HSE06 (partly with r2SCAN force constants) + T-matrix and Boltzmann transport gives a Mo substitutional on Si in 3C-silicon carbide (space group F-43m) (neutral charge state, spin magnetic moment 2 μB) (remark: the same calculation in r2SCAN missed its lab check; leaves out scattering by the defect's spin or reorientation; may not be converged in the phonon mesh; from a small supercell, whose images affect the defect strongly) a defect concentration for a 10% reduction in lattice thermal conductivity at room temperature of 1.8e+18 cm⁻³ and a defect concentration for a 50% reduction in lattice thermal conductivity at room temperature of 5.8e+19 cm⁻³.